DFT results

With HSE06+D3, we obtain for CdIn2GeP4 (#121) a cell volume per atom of 23.2 A^3/atom.
Calculations on Ag2CdGeTe3Se (#8) with DFT-r2SCAN yield a ρ_calc of 5.83 g/cm³, a formation energy with respect to competing phases of 17 meV/atom and a cohesive energy E_c of 2.75 eV per atom.
With G0W0 from r2SCAN (with r2SCAN's spin-orbit coupling added), we obtain for RbBiClF3 (#61) a smallest direct bandgap in single-shot GW (G₀W₀) with spin–orbit effects of 6.75 eV and a theoretical G0W0+SOC direct–fundamental gap difference of 0.11 eV.
Calculations on the (01-15) AgAsSe2 surface (#166) with DFT-r2SCAN (remark: perhaps lowered by a distortion) yield a surface energy σ of 0.20 J/m2.
With DFT-r2SCAN, we obtain for Y4SeS3 (P63/mmc) a net magnetic moment μ of 0.00 μ_B/atom.
With DFT-r2SCAN, we obtain for the (010) Ti3B3N surface (#63) a surface energy σ of 2.10 J/m2.
With DFT-r2SCAN, we obtain for the (100) surface of LiGeTe2 (P-1) a non-dissociative H2 adsorption energy with the r2SCAN functional of -0.09 eV.
With r2SCAN+rVV10, we obtain for Hg2SnS2Br2 (#14) a theoretical band gap of 2.09 eV.
With DFT-HSE06, we obtain for La6WO12 (R-3) a cell volume per atom of 15.9 A^3/atom.
Calculations on an Ag_{i} center in cobalt antimony sulfide (#198) with the study of a defect (r2SCAN, against HSE06's band edges) yield a defect formation energy at mid-gap under the most favorable growth conditions of 4.72 eV and an interstitial E_f at E_F = E_g/2 (elemental chemical potential) of 4.72 eV.
Calculations on Ag2InAlSe4 (#82) with r2SCAN with spin-orbit coupling yield a r2SCAN overall share of valence-band-edge spins along a single axis of 50 %, a CBM spin splitting (r2SCAN) of 0.000 meV, a coefficient of the k-linear term in the conduction-band-edge spin splitting calculated with r2SCAN of 0.05 eV Å, a r2SCAN Rashba fraction of the CBM spin texture of 0.00 % and a valley splitting energy at the top of the valence band with the r2SCAN meta-GGA of 0.000 meV.
Calculations on the (11-23) surface of Sc2RuZn3 (R-3m) with r2SCAN+rVV10 yield a surface energy σ of 1.77 J/m2.
Calculations on Ag8Hg3Sn4ReSe16 (#1) with r2SCAN+rVV10 (remark: the magnetic order is undecided) yield a net magnetic moment μ of 0.03 μ_B/atom.
Experiment gives LaTiO3 (phase not stated) a saturation moment per atom of 0.0014 μB (polycrystal, 4.2 K, weak ferromagnet, approximate value). With r2SCAN+rVV10, we obtain for orthorhombic lanthanum titanium trioxide (#62) a net magnetic moment μ of 0.00 μ_B/atom.
Calculations on SrZr5O11 (#14) with DFT-r2SCAN yield a bulk elastic modulus of 99 GPa.
With DD-r2SCANH with spin-orbit coupling, we obtain for CuZn2AlS4 (#121) a DD-r2SCANH minimum direct gap minus fundamental gap of 0.00 eV.
Calculations on Ac3Pt5 (P-62m) with DFT-r2SCAN yield a heat of formation of -1.15 eV per atom.
Calculations on ZnGaON (Pca21) (start: r²SCAN) with G0W0 from r2SCAN yield a smallest direct quasiparticle gap from G0W0 on top of r2SCAN of 3.00 eV and a minimum direct gap minus fundamental gap from G0W0 on top of r2SCAN of 0.00 eV.
Calculations on Sc3Ti4N8 (#12) with DFT-r2SCAN yield a shear modulus of 177 GPa and a Young's modulus of 423 GPa.
Calculations on the (0001) calcium titanate surface (#148) with DFT-r2SCAN yield a surface energy σ of 1.02 J/m2.
With r2SCAN+U, we obtain for LiBa4CuO4(CO3)2 (#121) a heat of formation of -2.38 eV per atom.
With r2SCAN+rVV10, we obtain for the (010) In4Sb2Se9 surface (#11) (atoms: as cut) an ionization potential (semilocal DFT) of 5.44 eV and a χ (semilocal DFT) of 4.16 eV.
Calculations on a C_{i} center in BaZnBiAs (#139) with r2SCAN+rVV10 yield a binding energy E_b of one inserted C atom of -3.19 eV, a ΔV on adding one C atom of 17.5 Å³ and a difference in total cell magnetic moment (with minus without one interstitial C atom) of 1.03 μ_B.
Experiment gives TaB2 (P6/mmm) a work function of 4.09 eV (298 K). Calculations on the (10-11) AlB2-type tantalum diboride surface with DFT-r2SCAN yield a work function φ of 4.43 eV.
With DFT-PBEsol, we obtain for Sc5Ge2Te2 (#64) a cell volume per atom of 21.0 A^3/atom.
Calculations on Dy2Rh12As7 (#147) with DFT-r2SCAN yield a heat of formation of -0.77 eV per atom.
Calculations on the (1-21) Ga2TeS5 surface (#1) with r2SCAN+rVV10 yield a surface energy σ of 0.36 J/m2.
With DFT-r2SCAN, we obtain for Ca2CoOsSi2 (#115) a heat of formation of -0.52 eV per atom.
With DFT-HSE06, we obtain for Rb2Zn3S4 (Ibam) a theoretical band gap of 3.83 eV.
Calculations on Ba8AuBi5 (#82) with r2SCAN+rVV10 yield a theoretical E_g^dir of 0.91 eV and a theoretical SOC-corrected band gap of 0.36 eV.
With DFT-r2SCAN, we obtain for KPt2Se3 (#164) a heat of formation of -0.75 eV per atom.
With DFT-r2SCAN, we obtain for Fe13Ir3 (P4/mmm) an elongation of the equilibrium crystal habit of 1, a flatness of the crystal's equilibrium form of 1, a mean surface energy of the equilibrium morphology of 2.62 J/m2, a formation energy of a 5 nm nanoparticle of 0.118 eV per atom and a sphericity of the Wulff shape of 0.98.